Simulation summary

We ran DFT (PBEsol) on CaNb2O6 (P42/mnm) and found that its m$_h$* (harmonic average over directions) is 2.411 m₀.
We ran rev-vdW-DF2 on a two-dimensional structure of niobium diselenide (NbSe$_2$) (uniaxial Δa/a$_0$ = +1%, with a the shortest lattice vector) and found that its mean density of states in a window of roughly ±0.2 eV centred on E$_F$ is 0.708 states/eV per atom.
We ran rev-vdW-DF2 on Ge2BiSbTe5 (R3m) (at 1.5 GPa) and found that its lattice parameter a is 4.216 angstrom, its c-axis lattice parameter is 52.66 angstrom, its density ρ is 6.846 g/cc, its average distance from each atom to its closest neighbor is 2.956 angstrom, its smallest first-neighbour distance of germanium is 2.822 angstrom and its d$_{max}$ from Ge to its first coordination shell is 2.829 angstrom.
We ran DFT (r2SCAN) on CdCoTe$_2$ (R3m) (remark: not the ground state) and found that its mean density of states in a window of roughly ±0.2 eV centred on E$_F$ is 0.510 states/eV per atom, its average electron speed at the Fermi level is 2.699 10⁵ m/s, its spin polarisation of the electronic states near the Fermi level is -37.21 % and its maximum site-projected spin moment is 2.127 μ_B.